First-principles data

Calculations on the reaction Al(C2H5)(Cp)* → Al(Cp)* + C2H5* on Al-terminated γ-TiAl(110) with optB88-vdW//rev-vdW-DF2 (remark: the same calculation in rev-vdW-DF2 missed its lab check; the saddle has no imaginary mode on a rigid slab) yield an activation energy (E_a) relative to the adsorbed reactant state of 0.02 eV.
Calculations on RP-phase Ba4Zr3O10 (stress-free, space group I4/mmm, the ideal Ruddlesden-Popper cell's axes a ≤ b) with PBEsol on r2SCAN+rVV10 geometries (remark: this method missed its lab check) yield an ε_∞ along a of 4.74, an optical dielectric constant along the b axis of 4.74 and an optical-frequency dielectric constant for E ∥ c of 4.78.
With harmonic transition-state theory on r2SCAN+rVV10//rev-vdW-DF2, we obtain for the reaction Al(N(CH3)2)(Me-amd)* → Al(N(CH3)2)* + Me-amd* on Al-terminated RuAl(100) (Me-amd: N,N'-dimethylacetamidinate) (remark: the same calculation in rev-vdW-DF2 missed its lab check on barriers) a log10 of the forward rate constant in s⁻¹ at 200 °C of 6.3, a log10 of the forward rate constant in s⁻¹ at 300 °C of 7.6, a log10 of the forward rate constant in s⁻¹ at 400 °C of 8.5 and a common logarithm of the rate constant of the back reaction in s⁻¹ per site, at 300 °C and unit coverages of 6.6.
Calculations on an O atom (bonded to 2 Ga and 1 Zn at 1.82 to 2.10 Å) in a-InGaZnO4 (defect-free, quenched sample 2) with DFT (r2SCAN) (remark: such values missed their lab check; a learned potential made the glass) yield a ¹⁷O QCC (C_Q) of 4.74 MHz and an electric field gradient asymmetry parameter of 0.62.
Calculations on the conversion of Ir(CH2CHCH2)(CO)3* + H* into Ir(CO)3* + CH3CHCH2* on the Si-terminated IrSi(011) slab (bulk cell with b < a < c) with harmonic transition-state theory on rev-vdW-DF2 (remark: this method missed its lab check on barriers; a much lower path may exist; DFT didn't follow the whole path) yield a log10 of the forward rate coefficient in s⁻¹ per surface site at 200 °C, for unit coverages of the reactants of -4.9, a log10 of the forward rate coefficient in s⁻¹ per surface site at 300 °C, for unit coverages of the reactants of -1.8, a log10 of the forward rate coefficient in s⁻¹ per surface site at 400 °C, for unit coverages of the reactants of 0.5 and a common logarithm of the rate constant of the back reaction in s⁻¹ per site, at 300 °C and unit coverages of -9.2.
Calculations on Os on Mo's site at the coherent twin boundary on (112) in Mo in Im-3m with RPBE on r2SCAN geometries (remark: not checked against measurements) yield a segregation energy at the site closest to the fault plane (negative = bound) of -0.363 eV and an E_seg at the most stable site near the fault, negative for binding of -0.380 eV.
With scalar-relativistic LDA, we obtain for an isolated neutral Kr–Re atom pair (lowest electronic state found, head-on collision, by centre-of-mass energy) (remark: not checked against measurements; lacks spin-orbit coupling, which matters here) a turning-point distance for a collision energy of 1 eV of 2.326 angstrom, a turning-point distance for a collision energy of 3 eV of 2.034 angstrom, a turning-point distance for a collision energy of 10 eV of 1.728 angstrom, a turning-point distance for a collision energy of 30 eV of 1.464 angstrom and a turning-point distance for a collision energy of 100 eV of 1.178 angstrom.
With r2SCAN+rVV10, we obtain for tricarbonyl(trimethylenemethane)ruthenium adsorbed on a full inhibitor layer of acetylacetone (enol) (bound by Hacac → C5H7O2* + ½ H2; 2.4 per nm²) on clean (111) facet of Pt (1.67 nm² cell) a nearest-neighbor distance from the molecule's H to inhibitor O of 2.39 angstrom, a z(Ru, precursor) − z(top heavy atom, undisturbed layer) of 2.7 angstrom and a Bader charge of the adsorbate of -0.01 e.
Calculations on an ordered monolayer of the thiol C4H10S (R-SH → RS* + ½ H2, R = butyl) on clean W(110) single-crystal surface (4.72 molecules per nm², 1 per cell) with rev-vdW-DF2 (remark: this kind of calculation missed its lab check; such tilts were far too large) yield a polar angle of the tail axis measured from the substrate normal of 40 °.
With DFT (r2SCAN), we obtain for an O atom (bonded to 3 In and 1 Zn; 3.58 Å from the defect) at an O vacancy (charge +2; the missing O was bonded to 3 In; nearest metals In at 2.1 Å, In at 2.6 Å, In at 3.4 Å, In at 3.5 Å and In at 3.5 Å) in amorphous In-Zn-O with In:Zn = 2:1 (remark: not checked against measurements; a learned potential made the glass; without the cell's charged background, about 0.2 eV higher per unit of positive charge; with the core hole its sign may differ) an initial-state O 1s core-level binding energy shift relative to the O average in the defect-free film of 0.20 eV and an initial-state O 1s core-level shift (CLS) from the same atom's binding energy in the pristine structure of 0.13 eV.
Calculations on the band of the Ge-O stretch of OH bonded to Ge (2 modes per cell) at the reacting site before the step O-H* + HfCl4 → O-HfCl3* + HCl on germanium (100)-(2×1) surface with one OH group and one hydrogen atom per dimer and the groups lined up on one side of the row (1.3 nm² cell) with DFT (PBEsol) yield an average length of the bonds undergoing the stretching vibration of 1.807 angstrom.
Calculations on antipolar orthorhombic (Pbca) ZrO2 with Dy on 12.5% of the cation sites and compensating vacancies on 3.12% of the O sites (stress-free, one quasi-random Zr28Dy4O62 cell) with DFT (PBEsol) (remark: not checked against measurements) yield a shortest pseudocubic lattice parameter of 5.074 angstrom, a middle pseudocubic lattice parameter of 5.134 angstrom and a maximum pseudocubic lattice parameter of 5.262 angstrom.
With r2SCAN+rVV10, we obtain for polar orthorhombic ZrO2 (space group 29) with cation-site Sc at 6.25% and compensating O vacancies on 1.56% of the O sublattice ((001) film at 0% biaxial strain, one quasi-random Zr30Sc2O63 cell, uniform polarization reversal with the polar and spacer layers swapping roles) (remark: this method missed its lab check; real films switch at far lower fields) an intrinsic coercive field from the maximum slope of the switching path, forward of 8.2 MV/cm and a theoretical intrinsic coercivity from the steepest slope of the polarization-reversal path, backward of 7.0 MV/cm.
Calculations on polar o-HfO2 with 18.8% of the cations replaced by Ce (stress-free, one quasi-random Hf26Ce6O64 cell, uniform polarization reversal with the polar and spacer layers swapping roles) with HSE06 on r2SCAN+rVV10 geometries (remark: another path to the same state is lower) yield a calculated energy gap (at the transition state) of 4.03 eV.
With PBE0-D3(BJ), we obtain for gaseous BiMeCl2 a d(Bi-C), centre to ligand of 2.228 angstrom, a d(Bi-Cl), centre to ligand of 2.442 angstrom, an IAO net atomic charge on the central bismuth atom of 1.03 e and a QTAIM charge on the central Bi of 1.36 e.
With DFT (r2SCAN), we obtain for a Zn atom (bonded to 4 O; 3.42 Å from the defect) at interstitial H (charge -1; as a hydroxyl; nearest metals In at 2.7 Å, In at 2.8 Å, In at 2.9 Å, Ga at 2.9 Å and Zn at 3.1 Å) in amorphous In-Ga-Zn-O (In:Ga:Zn = 3:1:1) (remark: not checked against measurements; a learned potential made the glass; it may ionize in a larger cell; metals trap two of the electrons, and in HSE06 such forms are almost never as stable as charge +1; includes a lasting rearrangement of the glass; without the cell's charged background, about 0.2 eV higher per unit of positive charge; with the core hole its sign may differ) an initial-state Zn 1s core-level binding energy shift relative to the Zn average in the defect-free film of 0.34 eV and an initial-state Zn 1s core-level shift (CLS) from the same atom's binding energy in the pristine structure of 0.17 eV.